Calculated properties

| crystal | symmetry | theory | result |
|---|---|---|---|
| CuGe$_4$La$_2$Zn$_3$ | P-4m2, No. 115 | DFT-r2SCAN | mean Bader basin volume (La) 22.5 Å³; mean Bader basin volume (Cu) 15.6 Å³; mean Bader basin volume (Zn) 15.2 Å³; mean Bader basin volume (Ge) 21.9 Å³ |
| Pd$_3$Pt$_4$W | I4/mmm, No. 139 | DFT-r2SCAN | mean Bader charge (W) 1.44 e; mean Bader charge (Pd) 0.00 e; mean Bader charge (Pt) -0.36 e |
| HfV4Mo5 | P4/mmm | DFT-r2SCAN | states at the Fermi level per eV per atom of its element (Hf 5d) 0.72; states at the Fermi level per eV per atom of its element (V 3d) 0.76; states at the Fermi level per eV per atom of its element (Mo 4d) 0.71 |
| BPd$_4$ | C2/c, No. 15 | DFT-r2SCAN | elastic constant (C46) -5.4 GPa |
| PaSnCl6 | R-3 | r2SCAN+rVV10 | electron effective mass 3.10 m_e |
| F$_6$MnZr | R-3, No. 148 | DFT-HSE06 | calculated band gap 5.94 eV |
| AsLi$_2$ScSe$_4$ | P2/m, No. 10 | r2SCAN shifted to the HSE06 gap | refractive index at 589 nm (nearly perpendicular to the ab plane) 3.40; refractive index at 589 nm (along b) 4.15; refractive index at 589 nm (at 3° from a) 4.31 |
| S$_2$Tb | P4/nmm, No. 129 | DFT-r2SCAN | formation energy -1.94 eV/atom |